DFT results

At the r2SCAN level, Zn interstitial in a-WN (relaxed from the largest voids, mean over sites) (remark: a learned potential made the glass) shows a Bader charge of Zn (at the easiest hop's saddle) of 0.90 e, a Bader volume of Zn (at the easiest hop's saddle) of 10.2 Å³, a magnetic moment of Zn (at the easiest hop's saddle) of 0.0 μB and a distance from Zn to its nearest atom (at the easiest hop's saddle) of 1.92 Å.